{"compound": "BiSeI", "space_group": "Pnma", "system": "holes in the valence band", "method": "HSE06 + spin-orbit coupling", "absolute Seebeck coefficient S(T = 900 K) at doping level N = 1e+18 cm⁻³ [μV/K]": 737, "absolute Seebeck coefficient S(T = 900 K) at doping level N = 1e+19 cm⁻³ [μV/K]": 555, "absolute Seebeck coefficient S(T = 900 K) at doping level N = 1e+20 cm⁻³ [μV/K]": 358, "absolute Seebeck coefficient S(T = 900 K) at doping level N = 1e+21 cm⁻³ [μV/K]": 173}